Calculated properties

According to RPBE, BeHgZn2Se2Te2 in #25 has a theoretical band gap of 0.5 eV. According to PBEsol, a neutral vacancy on the Ge sublattice (site 3 of 7) in PbGe7 in #156 (32-atom simulation cell) has a mean outward shift of the defect site's first shell of neighbours of -0.432 Å and a largest shift of a host atom of 0.454 Å. According to PBEsol, a neutral C vacancy (next to 1 Ge and 3 Si) in Ge3Si2C in Cm (36-atom cell, from the pure elements) has a formation energy of -0.8 eV. According to Stillinger-Weber (force field), HgCdSeTe in R3m has a volume of 31 Å³ per atom. At the WC level, the (100) surface of β-Sn in I41/amd (8.7 Å film) shows a density of states within about 0.2 eV of the Fermi level of 0.539 states/eV per atom. At the HSE06 level, Hf replacing In (site 1 of 2) in InGaP2 in #8 (16.7% Hf substitution) (remark: doubtful: the moment doesn't fit the electron count, so bands are partly filled on this k-mesh) shows a theoretical widest gap near the Fermi level of 1.549 eV, a theoretical gap between filled and empty levels of 0.000 eV, a net spin moment of the cell of 0.506 μB and a largest spin moment on one atom of 0.207 μB. Experimentally, undoped Ga0.5In0.5P (alloy, F-43m) has a band gap of 1.92 eV (298 K, totally disordered alloy, near 1:1 Ga:In). At the MS2 level, a nanosheet of BiSbSeTe2 in #10 (layer count 1) (remark: doubtful: it includes the strain energy of another functional's geometry) shows a formation energy of -0.2 eV per atom. According to PET-OMat-S (machine-learned potential), Mn3Ga in #194 has a volume of 12 Å³ per atom. At the PBEsol level, a neutral vacancy on the Li sublattice (13-fold site) in tetragonal LiH2N (32-atom simulation cell) shows a net spin moment of the cell of 1 μB. According to PBEsol, Ta replacing W in Mo7W in #229 (substituted fraction x = 1/4) has a lattice constant a of 6.270 Å, a mean distance from the doped site to its 8 nearest neighbours of 2.734 Å and a change in volume per atom of 0.342 %. According to r2SCAN, Al substituting for Si in NiSi in Pmmn (25% Al) has a density of states within about 0.4 eV of the Fermi level of 0.199 states/eV per atom. According to PBEsol, a nanosheet of Hf2ZrMoSe4Te4 (remark: doubtful) has a work function of 4.7 eV. At the r2SCAN+D3(BJ) level, a nanosheet of CdGeI6 in #149 (N = 2 layers) shows an ionization energy of 6.3 eV. According to PBE, the (001) surface of LiGe in I41/amd (5.7 Å film) has a work function of 3.3 eV. At the SCAN level, Hf replacing Ti (site 1 of 2) in Ti3NbSi8 in #8 (substituted fraction x = 1/6) (remark: doubtful: it includes the strain energy of another functional's geometry) shows a substitution energy of 0.2 eV. At the PBE level, C replacing P in GaP in #156 (substituted fraction x = 1/18) (remark: doubtful) shows a substitution energy of 2.7 eV.